Formula  Space group  Case  Functional  Remark  Apparent carrier concentration from the magnitude of the mean Hall coefficient at 295 K [×10²² cm⁻³]  Hall mobility per nanometre of carrier mean free path (T = 295 K) [cm² V⁻¹ s⁻¹]
LaPdSn  #189  crystal structure from r2SCAN  r²SCAN + Boltzmann transport with a constant mean free path  this method missed its lab check; so anisotropic that a polycrystal's value can lie far from the mean  0.578  2.35
LaRu₂Si₂  #139  crystal structure from r2SCAN  PBEsol + Boltzmann transport with a constant mean free path  the same calculation in r2SCAN missed its lab check; so anisotropic that a polycrystal's value can lie far from the mean  2.27  1.68
Sc₂Ni₂In  #127  crystal structure from r2SCAN  r²SCAN + Boltzmann transport with a constant mean free path  this method missed its lab check; so anisotropic that a polycrystal's value can lie far from the mean  1.60  2.21
YAl₂Ge₂  #164  crystal structure from r2SCAN  r²SCAN + Boltzmann transport with a constant mean free path  this method missed its lab check; so anisotropic that a polycrystal's value can lie far from the mean  1.16  2.98
HfRhSn  #190  crystal structure from r2SCAN  HSE06 + Boltzmann transport with a constant mean free path  the same calculation in r2SCAN missed its lab check; so anisotropic that a polycrystal's value can lie far from the mean  0.452  3.65
Li₂Ca  #227  crystal structure from r2SCAN  LAK + Boltzmann transport with a constant mean free path  the same calculation in r2SCAN missed its lab check  4.54  1.23
Re₃N  #187  crystal structure from r2SCAN  r²SCAN + SOC + Boltzmann transport with a constant mean free path  the same calculation in r2SCAN missed its lab check  13.2  0.548
Lu2AlSi2  Immm  r2SCAN structure, axes a < b < c  r²SCAN + Boltzmann transport with a constant mean free path  this method missed its lab check; so anisotropic that a polycrystal's value can lie far from the mean  1.46  2.87
Hf2Si  I4/mcm  r2SCAN structure  LAK + Boltzmann transport with a constant mean free path  the same calculation in r2SCAN missed its lab check; so anisotropic that a polycrystal's value can lie far from the mean  1.35  2.18
LaCu₂Si₂  #139  crystal structure from r2SCAN  LAK + Boltzmann transport with a constant mean free path  the same calculation in r2SCAN missed its lab check  1.86  2.16
Li2CuSn  F-43m  r2SCAN structure  HSE06 + Boltzmann transport with a constant mean free path  the same calculation in r2SCAN missed its lab check  2.89  1.93
ZrMoGe  #62  r2SCAN-relaxed structure, b < a < c  r²SCAN + Boltzmann transport with a constant mean free path  this method missed its lab check; the bands' parts of the mean Hall coefficient nearly cancel, so unequal scattering could change even its sign  6.23  0.446
Li2Tl  Cmcm  r2SCAN structure, axes a < c < b  r²SCAN + SOC + Boltzmann transport with a constant mean free path  the same calculation in r2SCAN missed its lab check  6.44  0.560
Hf2Ga3  Fdd2  r2SCAN structure, axes c < a < b  r²SCAN + SOC + Boltzmann transport with a constant mean free path  the same calculation in r2SCAN missed its lab check  1.53  2.16
Zr2Sb  I4/mmm  r2SCAN structure  HSE06 + Boltzmann transport with a constant mean free path  the same calculation in r2SCAN missed its lab check; so anisotropic that a polycrystal's value can lie far from the mean  1.74  2.01
LiRuSn4  I4/mcm  r2SCAN structure  PBEsol + Boltzmann transport with a constant mean free path  the same calculation in r2SCAN missed its lab check; so anisotropic that a polycrystal's value can lie far from the mean  0.662  4.67
Zr₅Ni₄Al  #83  crystal structure from r2SCAN  r²SCAN + Boltzmann transport with a constant mean free path  this method missed its lab check  1.51  2.04
Zr₅SiSb₃  #193  crystal structure from r2SCAN  HSE06 + Boltzmann transport with a constant mean free path  the same calculation in r2SCAN missed its lab check  0.367  5.93
bcc Na  -  crystal structure from r2SCAN  r²SCAN + Boltzmann transport with a constant mean free path  this method missed its lab check  2.66  1.65
BaPd₂P₄  #139  crystal structure from r2SCAN  HSE06 + Boltzmann transport with a constant mean free path  the same calculation in r2SCAN missed its lab check  0.293  5.23
Sc₅Rh₂In₄  #55  at the r2SCAN equilibrium geometry, lattice constants ordered c < a < b  HSE06 + Boltzmann transport with a constant mean free path  the same calculation in r2SCAN missed its lab check; so anisotropic that a polycrystal's value can lie far from the mean  15.1  0.185
TiNiAs  #62  r2SCAN-relaxed structure, b < a < c  HSE06 + Boltzmann transport with a constant mean free path  the same calculation in r2SCAN missed its lab check  1.78  1.54
AlB₂  #191  crystal structure from r2SCAN  PBEsol + Boltzmann transport with a constant mean free path  the same calculation in r2SCAN missed its lab check  5.01  1.39
Pd5As  C2/m  r2SCAN structure, axes a < b < c  HSE06 + Boltzmann transport with a constant mean free path  the same calculation in r2SCAN missed its lab check  9.34  0.425